Simulation summary

formula & case & theory & remark & E_bind (> 0 if bound) relative to interstitial F 7.0 Å into amorphous InGaZn4O7, E_F at VBM (a-InGaZn4O7) [eV] \\
\hline
oxygen vacancy with incorporated fluorine near the interface between amorphous Al2O3 and the amorphous InGaZn4O7 beneath it & 2.2 Å deep in a-InGaZn4O7, measured from interface 1 & HSE06 & one site in one model; a lower structure may be missing; not checked against measurements & 2.13 \\